compound & space group & system & functional & result \\
\hline
AgSc2In & No. 123 & - & HSE12 & near-Fermi-level density of states (DOS, window half-width ≈ 0.2 eV) 0.429 states/eV per atom \\
MgTiAuAg & F-43m & - & r²SCAN+SOC & near-Fermi-level density of states (DOS, window half-width ≈ 0.2 eV) 0.581 states/eV per atom; mean magnitude of the group velocity on the Fermi surface 3.682 10⁵ m/s \\
CaCd3Zn & No. 107 & - & BEEF-vdW & near-Fermi-level density of states (DOS, window half-width ≈ 0.2 eV) 0.499 states/eV per atom \\
ScHf2Ir3 & No. 123 & - & HSE06 & near-Fermi-level density of states (DOS, window half-width ≈ 0.2 eV) 0.393 states/eV per atom; Voigt–Reuss–Hill shear modulus 93.33 GPa; modulus of elasticity (Hill average) 241.7 GPa; single-crystal elastic constant C11 349.2 GPa; single-crystal elastic constant C12 96.20 GPa; single-crystal elastic constant C13 140.0 GPa \\
CaCuSb & No. 194 & lattice fixed to that of CaCuAs & PBEsol+D3 & near-Fermi-level density of states (DOS, window half-width ≈ 0.2 eV) 0.219 states/eV per atom \\
Nb3Cu & No. 65 & - & mBEEF & near-Fermi-level density of states (DOS, window half-width ≈ 0.2 eV) 0.787 states/eV per atom; mean magnitude of the group velocity on the Fermi surface 4.328 10⁵ m/s \\
MgCdPt2In2 & P-4m2 & +2% biaxial strain in the (001) plane & HSEsol & near-Fermi-level density of states (DOS, window half-width ≈ 0.2 eV) 0.375 states/eV per atom; half-trace of the in-plane stress tensor (compression negative) 2.092 GPa \\
BaAu2GaGe & No. 119 & - & HSE06 & near-Fermi-level density of states (DOS, window half-width ≈ 0.2 eV) 0.382 states/eV per atom \\